DFT results

ordered BeS₀.₅Se₀.₅ in I-42d, (100) biaxial strain, ε = -3%
functional: r2SCAN
atomic volume: 15.2 Å3/atom

AgCo4Ni3 in P3m1, -1.5% biaxial strain in the (0001) plane
functional: PBEsol
strain along the (0001) plane normal: 0.928 %

Sc₂C in P-3m1, (0001) biaxial strain, ε = -1.5%
functional: r2SCAN+rVV10
density of electronic states g(E) within roughly 0.2 eV on either side of the Fermi level: 0.715 states/eV per atom
mean Fermi speed: 2.255 10⁵ m/s
strain energy: 6.728 meV atom⁻¹
average in-plane stress (tensile positive): -4.097 GPa

Na₂Li₂RhO₄ in C2/m
functional: PBEsol
average distance from the Na site to its 8 nearest neighbors: 2.558 angstrom

ordered Ga₀.₂Al₀.₈P₀.₈As₀.₂ in R3m
functional: PBEsol
reciprocal of the direction-averaged inverse hole effective mass: 0.329 mₑ
median optical excitation energy: 4.490 eV

Mn₁₄CrCo in P4/mmm, at p = 16 GPa
functional: MACE-MPA-0 (machine-learned potential)
atomic volume: 10.3 Å3/atom

Cu2ZnGeS2Te2 in C2
functional: HSEsol+SOC
theoretical direct gap E_g,dir: 0.947 eV

Ti₃MoAl₂ in P-3m1, uniaxial strain ∥ [0001]: +0.75%
functional: LDA
remark: doubtful: the average over energy may be far from the value at the Fermi level itself, and can even change the other way
density of electronic states g(E) within roughly 0.2 eV on either side of the Fermi level: 0.487 states/eV per atom